a free-standing (101) film of 6 cation layers cut from tetragonal (P42/nmc) HfO2 (indexed on a 3.6 × 3.6 × 5.2 Å cell, bare, doped with 2 Al for Hf and 1 O vacancy per 45 Å² cell, dopants in the outermost cation layer) was studied in r2SCAN+rVV10 (remark: this method missed its lab check; the doped film is only metastable; the doped film is only metastable with the dopants in the middle), where its segregation energy from the film's middle (negative if favorable) equals -0.684 eV per Al. Within PBEsol on r2SCAN+rVV10 geometries, a substrate-free ZrO<sub>2</sub> film with a thickness of 6 cation layers, cut parallel to the (100) plane of the polar Pca21 crystal (polar axis c, 1×2 cell, bare, doped with 1 Al for Zr and 1 interstitial H per 51 Å² cell, dopants in the outermost cation layer) (remark: the same calculation in r2SCAN+rVV10 missed its lab check; the doped film is only metastable; the doped film is only metastable with the dopants in the middle) is found to have a segregation energy from the film's middle (negative if favorable) of -1.481 eV per Al.